First-principles data

Calculations on W(NH2)3Cl3 + NH3 → W(NH2)4Cl2 + HCl (gas-phase protonolysis) with r²SCAN-D4//ωB97X-D3(BJ) (remark: the same calculation in ωB97M-V missed its lab check on transition metals' reaction enthalpies) yield an enthalpy change from reactants to products at 298 K of 55.7 kJ/mol. With r²SCAN-D4//ωB97X-D3(BJ), we obtain for the bimolecular gas-phase exchange PtH3F3 + BH3 → PtH4F2 + BH2F (remark: not checked against measurements; a species has a lower, rearranged form; strong spin-orbit coupling is left out; a species is a high-lying triplet, not what would really form) an enthalpy change from reactants to products at 298 K of -229.6 kJ/mol. With r²SCAN-D4//ωB97X-D3(BJ), we obtain for GeH3OCH3 + CH3OH → GeH2(OCH3)2 + H2 (gas-phase protonolysis) an enthalpy change from reactants to products at 298 K of -41.9 kJ/mol. Calculations on the vapor-phase oxidative addition Rh(Me-amd)(CO) + SiH2Cl2 ⟶ Rh(Me-amd)(SiH2Cl)Cl(CO) (Me-amd: N,N'-dimethylacetamidinate) with r²SCAN-D4//ωB97X-D3(BJ) (remark: the same calculation in ωB97M-V missed its lab check on transition metals' reaction enthalpies) yield an enthalpy change from reactants to products at 298 K of -154.1 kJ/mol.